formula, system, method, remark, result
FE Hf0.5Zr0.5O2(111) (Pca2_1) between (111)-oriented platinum plates with no voltage across them, "6 cation planes thick, ordered alloy, fcc Pt strained to fit the film, abrupt single-domain model, polarization counted from cubic fluorite, with 1 O removed for each outermost cation at its top interface, polarized toward the top interface, at the interface that the polarization points toward", r2SCAN+rVV10, not checked against measurements; an electrode reconstructed; the film became polar in the plane at an interface, areal density of contacts from the film's Hf to the electrode's Pt 24.3 per nm²; shortest length of contacts from the film's Hf to the electrode's Pt 2.57 Å; mean length of contacts from the film's Hf to the electrode's Pt 3.08 Å; areal density of contacts from the film's Zr to the electrode's Pt 17.7 per nm²; shortest length of contacts from the film's Zr to the electrode's Pt 2.64 Å; mean length of contacts from the film's Zr to the electrode's Pt 2.73 Å
shorted metal-ferroelectric-metal structure of Pca2_1 Hf0.5Zr0.5O2(001) with Ti-terminated TiN(111) as top and bottom electrodes, "8 cation planes thick, ordered alloy, rock-salt TiN strained to fit the film, abrupt single-domain model, polarization counted from cubic fluorite, with Pt in place of the metal of the electrode's first plane at its top interface, polarized toward the top interface, at the interface that the polarization points toward", r2SCAN+rVV10, not checked against measurements; an electrode reconstructed, areal density of contacts from the film's Hf to the electrode's Pt 12.6 per nm²; shortest length of contacts from the film's Hf to the electrode's Pt 2.70 Å; mean length of contacts from the film's Hf to the electrode's Pt 2.93 Å